TS2 (GeH2(OH)-SGeH3 + HF, Ge–S cleavage, GeS2 cluster model, aq.), 3 further explicit waters, etchant at 1 mol/L, associative path; at this point: Ge-S breaks and H transfer | ωB97M-V/SMD//B3LYP-D4 | WBI(Ge–S_leaving) 0.22 | intrinsic atomic orbital partial charge on the central germanium atom 1.17 e | IAO atomic charge on the departing S atom -0.58 e